{"compound": "Al2Ga2SnSb2Te", "space_group": "C2", "method": "PBEsol+D3(BJ)", "formation energy [eV per atom]": 0.0}
{"compound": "AgCu2Pt", "space_group": "Ama2", "method": "LDA", "calculated band gap [eV]": 0.0}
{"compound": "Rb2ZrCl6", "space_group": "R-3", "system": "+2.4% biaxial strain in the (11-20) plane", "method": "r2SCAN+D3(BJ)", "energy relative to the unstrained cell [meV/atom]": 3.209, "mean in-plane stress, positive in tension [GPa]": 0.713}
{"compound": "Co2In2Ge", "space_group": "P-3m1", "method": "r²SCAN", "formation energy [eV per atom]": 0.0}